the reaction Ru(PhEt)(chd)* → Ru(cyclo[CH2CHCHCHCHCH])(PhEt)* + H* on Ru(10-15) precovered with 5.9 NH per nm² (1.69 nm² cell, PhEt: ethylbenzene, chd: 1,3-cyclohexadiene) was studied in harmonic transition-state theory on rev-vdW-DF2 (remark: this method missed its lab check on clean surfaces' barriers; a bond is so stretched that an adsorbate may be little more than its pieces; the layer rearranges into a higher form than its reference, and a lower one may exist; an adsorbate's ring lies on the surface, and has nearly left its metal; it may split as it lands; the barrier may be far too high, as the path may not begin at the reactant's lowest pose; the search may have missed a lower arrangement of the layer; the barrier may be too low, as DFT didn't follow the whole path; may be too fast, as any rise to the separated fragments isn't counted), where its 200 °C forward rate constant, log10(k/s⁻¹) equals 6.8, its 300 °C forward rate constant, log10(k/s⁻¹) equals 7.8 and its 400 °C forward rate constant, log10(k/s⁻¹) equals 8.6.
The carbon-niobium pair (CO–NbZr) in monoclinic zirconium oxide (in its lowest form at each charge) was studied in HSE06 (remark: not checked against measurements), where its shift of the defect formation energy on -1.5% hydrostatic volume change, q = -1, Fermi level pinned at the valence band maximum equals 33 meV, its shift of the defect formation energy on +1.5% hydrostatic volume change, q = -1, Fermi level pinned at the valence band maximum equals -8 meV, its ΔE_form (-2% biaxial strain, (001) plane, q = -1, EF at VBM) equals 97 meV, its ΔE_form (+2% biaxial strain, (001) plane, q = -1, EF at VBM) equals -34 meV, its ΔEf (q = -1, EF = E_VBM) at -1% strain under uniaxial stress along [100] equals 41 meV and its ΔEf (q = -1, EF = E_VBM) at +1% strain under uniaxial stress along [100] equals -35 meV.
the gas-phase protolysis SiClI(CH3)2 + HI → SiClI2CH3 + CH4 was studied in CCSD(T)//ωB97X-D3(BJ), where its ΔH_rxn at 298 K equals -67.3 kJ mol⁻¹.
an N vacancy with added 2 F near the interface of SiO2 on GaN(1-100) (0.5 Å into the GaN from interface 1) was studied in r²SCAN (remark: one site in one model; includes a wider rearrangement of the stack; not checked against measurements), where its passivation reaction energy relative to F₂ molecules, with the Fermi level at GaN midgap (negative if exothermic) equals -8.57 eV and its passivation reaction energy (negative if exothermic) from 2 HF, releasing H2 (Fermi level at mid-gap of GaN) equals -2.94 eV.
Hf on Si's site next to Si on N's site in beta-Si3N4 in P63/m (charge +3, on the N site with 3 Si at 1.73 to 1.74 Å, atom: Si with 3 N at 1.72 to 1.81 Å, 1.7 Å from the defect) was studied in HSE06 ΔSCF on r²SCAN geometries (remark: such values missed their lab check; the frozen core may make Si's shifts 10 to 20% too large), where its binding-energy shift of the Si 2p photoemission peak from its position in the defect-free material equals 0.22 eV.
An O atom (bonded to 1 Ga and 3 Zn at 1.87 to 2.10 Å) in amorphous Ga-Zn mixed oxide with a molar Ga-to-Zn ratio of 1:2 (defect-free, quenched sample 7) was studied in r²SCAN with semicore states (remark: such values missed their lab check; a learned potential made the glass), where its nuclear quadrupole coupling constant C_Q of ¹⁷O equals -2.67 MHz.
Within r²SCAN, the V_Al–S complex in cubic RhAl (rhodium aluminide) in Pm-3m (S next to 8 Rh and 5 Al, including the vacancy's formation, S taken from S2 gas, removed Al referred to the pure element) (remark: not checked against measurements) is found to have a solution energy E_sol excluding zero-point energy of 3.72 eV and a ZPE-corrected solution energy of 3.73 eV.
Within DD-r²SCAN, the vacancy-oxygen pair (Va_Si–Oᵢ) in 4H-carborundum (on the hexagonal site of Si, net spin 0 μB at charge 0 and 1 μB at charge -1) (remark: the same atoms are lower as another defect; the spin is unsure; may be a broken-symmetry spin state) is found to have an ε(-/0) − Ev of 2.22 eV and an Ec − ε(-/0) of 1.28 eV.
Within HSE06-D3(BJ)//r²SCAN+rVV10, the etch step Br2(g) → Br (on 1 O) + Br (on 2 In) (Br2 breaking its Br-Br bond) on bare bixbyite In2O3(111) (1.78 nm² cell) is found to have a calculated initial thin-slab band gap including surface states of 2.35 eV, a pre-reaction highest occupied energy level of the slab with respect to vacuum of -7.22 eV, a lowest unoccupied level of the slab relative to the vacuum level before reaction of -4.87 eV, a calculated Eg of the thin slab at the TS, surface states included of 2.36 eV and a calculated thin-slab band gap including surface states with the products adsorbed of 2.35 eV.
An In atom (bonded to 6 O; 3.94 Å from the defect) at two interstitial H from a split H2 (charge 0; as one H on metal and a hydroxyl; the metals nearest to either H are In at 1.8 Å, Ga at 2.6 Å, In at 2.7 Å, In at 2.7 Å and In at 2.8 Å) in amorphous In-Ga oxide (In:Ga = 2:1) was studied in r²SCAN (remark: not checked against measurements; a learned potential made the glass; with the core hole its sign may differ), where its initial-state chemical shift of the In 1s binding energy from its mean in the defect-free film equals 0.08 eV and its initial-state In 1s core-level shift (CLS) from the same atom's binding energy in the pristine structure equals 0.18 eV.
A freestanding 1.13 nm thick membrane with (101) surface orientation, made of tetragonal Al₃Ti (titanium trialuminide) in I4/mmm (D022 structure, 13 atomic layers, both faces Al-terminated and cut 0.87 Å above the next Al layer) was studied in PBEsol on rescaled r²SCAN geometries (remark: not checked against measurements), where its energy per atom relative to the bulk crystal at 0 K (excess atoms referenced to Al metal) equals 0.292 eV/atom and its surface energy per nominal area at 0 K (excess atoms referenced to Al metal) equals 1.70 J m-2.
Mg/Zr co-substituted wurtzite-type AlN with cation fractions x_Mg = 25% and x_Zr = 25% and the dopants fully segregated to every second cation plane normal to [0001] (stress-free, Al24Mg12Zr12N48 cell, uniform polarization reversal through the layered hexagonal structure) was studied in r²SCAN (remark: the same calculation in r2SCAN+rVV10 missed its lab check; real films switch at far lower fields), where its forward-switching intrinsic Ec, from the steepest gradient of the energy–polarization path equals 12.1 MV/cm and its intrinsic coercive field from the maximum slope of the switching path, backward equals 12.2 MV/cm.
The band of the Ge-H stretch of GeH bonded to three Ge (5 modes per cell) at the reacting site before the step Ge-H* + MoO2Cl2 → Ge-MoO2Cl* + HCl on H-terminated Ge(111) (one H per surface Ge atom) (1.2 nm² cell) was studied in GGA-PBEsol, where its average length of the stretching bonds equals 1.553 Å.
Within DD-PBE0, an O vacancy holding one H in amorphous In-W oxide (In:W = 5:1) (remark: a learned potential made the glass; not checked against measurements; in r2SCAN it would probably ionise first at some sites) is found to have a standard deviation among sites of the lowest single-hop barrier for hydrogen hopping from a metal to a hydroxyl, charge state +1 of 0.28 eV and a std. dev. of the lowest single-hop energy barrier over sites, H migration among metal sites, charge state +1 of 0.73 eV.
sphalerite-structure AlN:(Mg,Hf) with 12.5 at.% Mg and 12.5 at.% Hf relative to all cations (stress-free, one quasi-random Al36Mg6Hf6N48 cell) was studied in GGA-PBEsol (remark: not checked against measurements), where its E − Ewz equals 37.9 meV per formula unit.
[Hf(C₂H₃O₂)₂(OH)₄]²⁻ dissolved in water (distorted pentagonal bipyramidal, singlet, ligand bound by 3 carboxyl O; ligand, in any protonation state: acetate) was studied in B3LYP-D4/C-PCM with no outer waters, where its length of the O–H bond to the most positive H atom equals 0.966 Å, its vibrational ZPE equals 394.0 kJ mol⁻¹ and its CN(Hf) equals 7.